- (2×1) Si₀.₅Ge₀.₅(100) with one chlorine atom chemisorbed on each atom of the surface dimers, etch step (*Ge)2(*GeCl)SiCl + Cl2(g) → (*Ge)(*GeCl)SiCl2 + *GeCl (Cl2 breaking the Si-Ge back bond), Si site with initial bond lengths Si-Cl 2.04 Å and Si-Ge 2.38, 2.39, 2.46 Å, breaking the 2.39 Å bond, 1.22 nm² cell: r2SCAN+rVV10 (remark: not checked against measurements; one random arrangement of the alloy) product energy relative to the separated reactants -1.65 eV
- solid Zr2(C8H20N2Si)4 (C8H20N2Si has SMILES CC(C)[N-][Si](C)(C)[N-]C(C)C), molecular solid, space group: P21/c, formula units per primitive cell: 4: rev-vdW-DF2 density 1.321 g cm⁻³, unit-cell length along the unique axis 46.560 angstrom
- α-In₂Se₃-type monolayer Ga₂SSe₂ (S-Ga-Se-Ga-Se, bottom to top), polar form with its fourfold metal at the bottom, uniform polarization reversal at fixed lattice, starting from fourfold metal below and sixfold above, s = path length over all atoms: r2SCAN+rVV10 (remark: not checked against measurements) height of the central anion above the average metal height at s = 4.3 Å -0.35 angstrom
- β-phase Si₃N₄ (0001) surface with areal densities of 6.0 NH₂/nm² and 6.0 NH/nm², band of the antisymmetric Si-N stretch of NH2 bonded to two Si (one mode per cell) at the reacting site after the step N-H* + MoCl5 → N-MoCl4* + HCl, cell area 1.5 nm²: rev-vdW-DF2 (remark: other bonds also changed, which the equation doesn't show; the product may have lower forms) avg. bond length (stretching bonds) 1.841 angstrom